Simulation summary

We ran HSE06-D3(BJ)//r2SCAN+rVV10 on the reaction O-H* + MoCl5 → O-MoCl4* + HCl at a full inhibitor layer of 3-hexyne (bound by hexyne + H* → C6H11*; 2.7 per nm²), less one molecule per cell, on amorphous TiO2 film surface with an areal OH density of 4.1/nm² (in-plane cell area 1.46 nm²) (remark: not checked against measurements; one patch of a glass that a learned potential made) and found that its energy of the adsorbed products relative to the separated reactants is -1.09 eV.
When clean monoclinic HfO2(001) substrate after PH3 adsorption (intact molecule, surface coverage 0.95 nm^-2) is calculated with ωB97M-V//r2SCAN+rVV10 (remark: not checked against measurements; the surface is metastable, as it has a lower form), the E_ads (negative for stable adsorption) is -0.93 eV.
We ran RPBE//rev-vdW-DF2 on Ru(CH3C(O)CHC(CH2)O)(acac) adsorbed on Ru(0001) (acac: acetylacetonate) (remark: the same calculation in rev-vdW-DF2 missed its lab check) and found that its formation energy (reference phases: Ru(s), CH4(g), H2O(g), H2(g)) is 13.98 eV.
When a Cu-for-Zr substitution (Cu_Zr) in baddeleyite (zirconium oxide) (charge -2, spin 1/2, about C1 symmetry, nucleus: Zr with 7 O at 1.99 to 2.29 Å, 3.75 Å from the atom with the most spin) is calculated with PBEsol on HSE06 geometries (remark: hardly checked against measurements for such a metal; the isotropic part lacks core polarization), the ⁹¹Zr anisotropic hyperfine coupling constant b (A∥ = a + 2b) is -1.32 MHz.
We ran r2SCAN on r2SCAN+rVV10 geometries on an O atom (in C9H17N2O3Zr; bonded to C and O; accepting an H bond from O) of the adsorbed product of the step O-Zr(C5H5)(NMe2)2* + O3 → O-Zr(C5H5)(NMe2)(NMeCH2-OOOH)* (earlier: ZrCp(NMe2)3 binds at O-H and loses NMe2 as HNMe2) on low-cristobalite SiO2 (101) facet terminated by single silanols at 4.9/nm² (at a coverage of 0.61/nm²) (remark: the product may have lower forms; less sure, as electrons probably drifted into a level that the hole pulls down) and found that its Bader charge of O with the core hole (hole charge included) is -0.36 e and its change in adsorbate Bader electron population from the ground state to the core-hole state (overestimates electron transfer) is 0.11.
When the reaction C3H9Si* + H2 → C3H10Si + H* at a full inhibitor layer of chlorotrimethylsilane (bound by SiMe3Cl → SiC3H9* + Cl*; 2.2 per nm²) on clean TiN(100) (in-plane cell area 1.78 nm²) is calculated with optB88-vdW//r2SCAN+rVV10 (remark: r2SCAN+rVV10 missed its lab check on layers' densities and losses), the transition-state level, with the zero of energy at the separated reactants is 0.73 eV, the largest barrier from any local minimum along the path is 0.58 eV, the energy of the adsorbed products relative to the separated reactants is -0.20 eV, the reaction energy including product desorption, relative to the separated reactants is 0.79 eV and the gaseous product desorption energy is 0.99 eV.
When the reaction SiH* → H* + Si* on Mo(110) precovered with 10.7 O per nm² (1.12 nm² cell) is calculated with harmonic transition-state theory on rev-vdW-DF2 (remark: this method missed its lab check on clean surfaces' barriers; the layer has a lower arrangement that the search missed; the barrier may be far too high, as the path may not begin at the reactant's lowest pose; the layer rearranges into a higher form than its reference, and a lower one may exist; the saddle is mainly another motion than the bond's breaking), the log10 of the rate constant of the forward reaction in s⁻¹ at 200 °C is 7.8, the log10 of the rate constant of the forward reaction in s⁻¹ at 300 °C is 8.7 and the log10 of the rate constant of the forward reaction in s⁻¹ at 400 °C is 9.4.
We ran PBEsol on HSE06 geometries on interstitial O (charge 0; 0.3 Å into the Si0.75Ge0.25 from the interface; nearest its centre are O at 0.0 Å, Si at 1.6 Å and Si at 1.6 Å) in a stack of Si0.75Ge0.25(110)/SiO2 heterostructure with the Si0.75Ge0.25 epitaxially strained to Si (remark: atoms' shifts narrowly missed their lab check; one small model of the interface) and found that its average initial-state Si 2p BE shift due to the defect for 2 atoms 1.6 Å from its center is 0.17 eV, its O 1s ΔBE due to the defect (initial state, single atom, r = 2.5 Å from the defect centre) is -0.03 eV, its O 1s ΔBE due to the defect (initial state, single atom, r = 2.6 Å from the defect centre) is -0.06 eV, its Si 2p ΔBE due to the defect (initial state, single atom, r = 3.1 Å from the defect centre) is -0.16 eV, its O 1s ΔBE due to the defect (initial state, single atom, r = 3.2 Å from the defect centre) is 0.01 eV and its Si 2p ΔBE due to the defect (initial state, single atom, r = 3.2 Å from the defect centre) is -0.08 eV.
When vacant O site near the boundary between non-crystalline HfO2 and non-crystalline Al2O3 (a-Al2O3 side, 3.1 Å from interface 2, site with 3 Al nearest neighbors) is calculated with HSE06 (remark: one site in one model; this method missed its lab check), the isotropic Al-27 hyperfine coupling constant of the atom with the largest spin density, charge state +1 is 525.4 MHz.
When the fcc Cu(111) / fluorite AuAl2(110) junction (listed from the bottom up, matched at 14:3 surface cells, strained by up to 1.5%, each crystal's close-packed rows turned from the last one's by 4°) is calculated with RPBE (remark: the same calculation in r2SCAN missed its lab check; an idealized interface), the Wad (AuAl2 on Cu) is 1.87 J m⁻².
When polar orthorhombic (Pca21) Hf0.5Zr0.5O2 with Pb on 9.38% of the cation sites and compensating vacancies on 4.69% of the O sites (stress-free, one quasi-random Zr15Hf14Pb3O61 cell, lowest unconstrained path found for polarization reversal in 32 formula units) is calculated with HSE06 on r2SCAN+rVV10 geometries (remark: not checked against measurements), the ferroelectric switching barrier is 52.2 meV per formula unit.
When interstitial Nb in diamond cubic Si [Fd-3m] (charge +2, spin 3/2, about Td symmetry, nucleus: Si with 4 Si at 2.35 to 2.36 Å, 4.54 Å from the atom with the most spin, mean of 12 alike) is calculated with HSE06 (remark: sensitive to the k-mesh; the isotropic part lacks core polarization), the ²⁹Si principal hyperfine coupling constant (smallest in magnitude) is -0.78 MHz, the ²⁹Si hyperfine parameter A2 (principal values ordered by magnitude) is -1.07 MHz and the silicon-29 hyperfine interaction along the principal axis of strongest coupling is -1.22 MHz.
When the Cu–In complex (Cu_Zn–In_Zn) in zinc(II) oxide (charge 0, atom: O with 2 Zn at 1.96 Å, 1 In at 2.03 Å and 1 Cu at 2.24 Å, 2.0 Å from the defect) is calculated with r2SCAN ΔSCF (remark: such values missed their lab check), the O 1s core-electron binding energy shift (ΔCEBE) relative to the pristine lattice is -0.18 eV, the initial-state O 1s binding-energy shift with respect to the pristine crystal is 0.01 eV and the final-state contribution to the O 1s core-level shift relative to the perfect crystal is -0.19 eV.
When gaseous Ru(C2H4)(CO)3 (name: tricarbonyl(ethylene)ruthenium) is calculated with PBE0-D3(BJ)//ωB97X-D3(BJ) (remark: not checked against measurements), the vertical ionization energy is 8.11 eV, the adiabatic ionization energy is 7.28 eV, the vertical EA is 0.87 eV, the adiabatic electron affinity (EA_a) is 1.66 eV and the VDE (anion) is 2.25 eV.
We ran PBEsol (partly with r2SCAN force constants) + T-matrix and Boltzmann transport on a C-for-O substitution (C_O) in alpha-gallia [R-3c] (1E20 defects/cm3 of charge +4, C shifted off its lattice site (interstitial-like, adjacent vacancy), phonon scattering by carriers not included) (remark: the same calculation in r2SCAN missed its lab check on dopants that give free carriers; the defect's scattering is probably a little low) and found that its phonon thermal conductivity normal to the c-axis at room temperature is 8.80 W/(m·K) and its phonon thermal conductivity parallel to the c-axis at room temperature is 9.71 W/(m·K).
When an O atom (bonded to 1 In and 2 Ga; 3.58 Å from the defect) at an O vacancy (charge 0; the missing O was bonded to 2 Ga and 1 Zn; nearest metals Ga at 1.7 Å, Ga at 1.8 Å, Zn at 1.9 Å, Zn at 2.9 Å and Zn at 3.6 Å) in amorphous InGaZnO4 with a low mass density of 5.24 g cm⁻³ is calculated with r2SCAN (remark: not checked against measurements; a learned potential made the glass; with the core hole its sign may differ), the initial-state O 1s binding energy relative to the average for oxygen in the defect-free film is 0.43 eV and the defect-induced initial-state shift in the O 1s binding energy of the same atom is -0.05 eV.
When CH2CH adsorbed on Si-terminated tetragonal WSi2(112) is calculated with RPBE//rev-vdW-DF2 (remark: the same calculation in rev-vdW-DF2 missed its lab check), the formation energy relative to CH4(g) and H2(g) is 2.33 eV.
When a Co-for-Ga substitution (Co_Ga) in gallium(III) arsenide (1 × 10^20 defects per cm^3, each with charge -1 and 3 unpaired electrons, no phonon scattering by free carriers) is calculated with HSE06 (partly with r2SCAN force constants) + T-matrix and Boltzmann transport (remark: the same calculation in r2SCAN missed its lab check on dopants that give free carriers; the defect's scattering is probably a little low; leaves out scattering by the defect's spin or reorientation; the change in the bonds probably reaches beyond the atoms calculated), the loss of lattice thermal conductivity (LTC) at room temperature is 12 % and the thermal resistivity increment ΔW (300 K) is 3.0 m K/kW.
We ran B2GP-PLYP-D3(BJ)//ωB97X-D3(BJ) on gaseous SnH3(NEt2) (name: (diethylamido)trihydridotin) (remark: not checked against measurements) and found that its vertical ionization energy is 7.85 eV and its adiabatic ionization energy is 7.28 eV.
We ran PBEsol on polar orthorhombic (Pca21) HfO2 with Al on 12.5% of the cation sites, Ce on 6.25% of the cation sites and compensating vacancies on 3.12% of the O sites (stress-free, one quasi-random Hf26Al4Ce2O62 cell, lowest unconstrained path found for polarization reversal in 32 formula units) (remark: not checked against measurements; the path passes a structure below both polar states) and found that its ferroelectric switching barrier is 13.2 meV per formula unit.
When neighbouring Ga_B + V_N pair in unsupported monolayer h-BN is calculated with r2SCAN+rVV10 (remark: not checked against measurements), the formation energy when neutral (from solid Ga, α-B and N2 gas) is 8.36 eV.
We ran r2SCAN on Au on Pt's site at the coherent twin boundary on (111) in platinum [Fm-3m] and found that its net atomic charge of Au from Bader analysis, site nearest the fault plane is 0.03 e, its nearest-neighbour distance of Au at the site closest to the fault plane is 2.809 angstrom, its gold Bader net charge away from the fault (bulk-like site) is 0.04 e, its nearest-neighbor distance of Au far from the fault is 2.802 angstrom and its defect relaxation volume away from the fault, in the bulk-like region is 1.9 Å³.
We ran r2SCAN on an extra Ga atom in organosilicate glass (SiCOH) with one methyl group to each Si (charge +1, mean over cells) (remark: the glass is a bond-switching model) and found that its Bader charge of Ga at the migration saddle point is 0.84 e, its total spin moment at the transition state (TS) of the hop is 0 μB, its distance between Ga and the closest neighboring atom in the activated state of migration is 2.29 angstrom and its saddle-point strain energy of the amorphous network during migration is 0.78 eV.
When a B atom (bonded to 4 H and B; one of 2 alike) of gaseous diborane (B2H6) (isolated-molecule calculation) is calculated with RPBE ΔSCF on r2SCAN+rVV10 geometries, the B 1s core-electron binding energy (CEBE) relative to vacuum after calibration to a single measured line is 197.10 eV and the B 1s chemical shift referenced to the boron atom bonded to 3 Cl in the free BCl3 molecule is -2.88 eV.
When V_O in amorphous In-Ga-Zn-O (In:Ga:Zn = 2:1:1 at. ratio) (171-atom supercell, sample 6) is calculated with HSE06 (relaxed in HSE06) (remark: a learned potential made the glass; not checked against measurements; the RPA puts such levels lower in energy), the thermodynamic (+2/0) level measured downwards from the conduction band minimum, with the site optimized separately for each charge state is -0.31 eV.
When the decomposition of surface-bound C2H6 to 2 surface-bound CH3 fragments on hafnium/nitrogen-terminated HfN(100) is calculated with harmonic transition-state theory on RPBE//rev-vdW-DF2 (remark: the program warned about an electronic state), the common logarithm of the rate constant of the back reaction in s⁻¹ per site, at 300 °C and unit coverages is -16.3 and the log10 of the reactive sticking coefficient at 300 °C is -25.0.
When MoF5 adsorbed on Mo/Si-terminated tetragonal MoSi2(110) is calculated with detailed balance with unit sticking on r2SCAN+rVV10//rev-vdW-DF2 (remark: the same calculation in rev-vdW-DF2 missed its lab check on binding energies), the common logarithm of the desorption rate coefficient k_des in s⁻¹ at 200 °C is -19.8, the common logarithm of the desorption rate coefficient k_des in s⁻¹ at 300 °C is -13.1 and the common logarithm of the desorption rate coefficient k_des in s⁻¹ at 400 °C is -8.4.
When a single adsorbed Cu atom on Cu(100) surface-alloyed with Zn to 25% of the top layer is calculated with transition-state theory on RPBE with r2SCAN+rVV10's prefactor (remark: not checked against measurements; the added element's arrangement is assumed; the prefactor is assumed, and may be tenfold off), the per-path rate constant for adatom exchange with a surface atom at 25 °C is 390 s⁻¹, the per-path rate constant for adatom exchange with a surface atom at 100 °C is 39000 s⁻¹, the per-path rate constant for adatom exchange with a surface atom at 250 °C is 7.5e+06 s⁻¹ and the per-path rate constant for adatom exchange with a surface atom at 400 °C is 1.4e+08 s⁻¹.
When a Cu-for-Al substitution (Cu_Al) in α-aluminium oxide [R-3c] (charge -1, spin 1/2, about C1 symmetry, nucleus: Al with 6 O at 1.84 to 2.00 Å, 2.77 Å from the atom with the most spin) is calculated with PBEsol on HSE06 geometries (remark: the isotropic part lacks core polarization), the isotropic hyperfine parameter a for ²⁷Al is -3.94 MHz and the ²⁷Al anisotropic hyperfine constant b (A∥ = a + 2b) is 0.68 MHz.
When Mo_4 cluster adsorbed on Co(0001) (lowest-energy geometry found, no chemical reaction with the support) is calculated with RPBE (remark: the same calculation in r2SCAN+rVV10 missed its lab check), the energy released per atom when isolated adatoms aggregate into the cluster (positive if exothermic) is 0.91 eV, the ΔE for detaching one adatom to infinite separation on the surface is 1.24 eV, the E_f/atom, referenced to the bulk metal is 1.33 eV, the binding energy per atom relative to free atoms (positive = bound) is 4.32 eV and the splitting energy into 2-atom + 2-atom adsorbed clusters is 1.64 eV.
We ran B3LYP-D4/C-PCM on the Si(NH2)2(OH)-NHSiH3 cluster model of silicon nitride at the third transition state of Si–N cleavage by H2SO4(aq) (3 further explicit waters, etchant at 1 mol/L, its parts already together, associative path; at this point: Si-O breaks and H transfer) and found that its Si–N(leaving group) distance is 1.747 angstrom and its modulus of the imaginary frequency ωi is 492 cm-1.
When Ru on Hf's site in a stack of amorphous HfO2 between Ru(0001) electrodes (mixed O/Ru site (5 O, 3 Ru), 2.1 Å from the electrode's outermost plane at interface 1, 10.5×10¹³ cm⁻²) is calculated with r2SCAN (remark: one site in one model; includes another atom's leaving its site), the Bader electron transfer from the defect to the electrode is -1.14, the nearest-neighbour distance of the Ru atom (Ru–O) is 2 angstrom and the qB(Ru), the net Bader charge is 0.73 e.